Computed values

At the PET-OMAD-S (machine-learned potential) level, Hg2Pb3SSe4 (space group R3m) (on the lattice of Cd3Hg2SSe4) (remark: without LO-TO splitting) shows a highest zone-center phonon of 257 cm-1. At the DFT (PBEsol) level, La2AsTe (space group R-3m) (-0.5% biaxial strain in the (11-20) plane) shows a lowest optical phonon at the zone centre (negative if imaginary) of 102.2 cm⁻¹. At the DFT-LDA level, rock salt tantalum(IV) carbide (space group Fm-3m) (+4.5% uniaxial strain along [110]) shows a computed band gap of 0.00 eV. At the DFT (r2SCAN) level, AlGaNP (space group P1) (+0.75% uniaxial strain along [100]) shows a longest distance from P to its first shell of neighbours of 2.357 Å and a mean transverse strain of -0.187 %. At the WC level, AuCuLaMg (space group R3m) shows a density of states within about 0.2 eV of the Fermi level of 0.665 states/eV per atom and a mean Fermi velocity of 4.917 10⁵ m/s. At the DFT (r2SCAN) level, GaPd2La (space group R-3m) (on the lattice of LaPd2Sn) shows a resistivity times mean free path, ρλ (in the basal plane) of 10.12 10⁻¹⁶ Ω m² and a resistivity times mean free path, ρλ (along c) of 24.48 10⁻¹⁶ Ω m². At the r2SCAN+D4 level, AlZn2CuTe4 (space group I-42m) shows a volume of 27.6 Å³/atom. According to LDA+U, ZnMnIn2F6 (space group Fm-3m) has a bulk modulus of 90 GPa. According to DFT (r2SCAN), CdZn2PbSe2Te2 (space group Cm) has a transverse speed of sound in a polycrystal of 1.357 km/s and an elastic Debye temperature of 147.2 K. At the DFT (PBEsol) level, yttrium orthoniobate (YNbO4) (space group F-43m) shows a static dielectric constant of 4.2. According to hybrid DFT (HSE06), PtNiGe2Si2 (space group R-3m) (+2.4% uniaxial strain along [0001]) has a density of states within about 0.2 eV of the Fermi level of 0.274 states/eV per atom, an energy relative to the unstrained cell of 2.763 meV/atom and a uniaxial stress, positive in tension of 1.842 GPa. At the DFT (PBEsol) level, ZnRb2H4 (space group I4/mmm) (remark: without LO-TO splitting) shows a highest zone-center phonon of 1097 cm-1. According to hybrid DFT (HSE06), ScNi2Ge2 (space group I4/mmm) has a density of states within about 0.2 eV of the Fermi level of 0.435 states/eV per atom. According to DFT (PBEsol), NiRhY2 (space group P4/mmm) has a mean Fermi velocity of 4.876 10⁵ m/s, a shear modulus (Hill average) of 38.03 GPa, a Young's modulus (Hill average) of 101.8 GPa, an elastic constant C11 of 155.2 GPa, an elastic constant C12 of 80.61 GPa and an elastic constant C13 of 78.12 GPa. According to PET-OMat-S (machine-learned potential), Ti3C2As (space group P63/mmc) has a bulk modulus of 187 GPa. According to DFT (PBEsol), PdPtGe4 (space group P4/mmm) has a density of states within about 0.2 eV of the Fermi level of 0.400 states/eV per atom.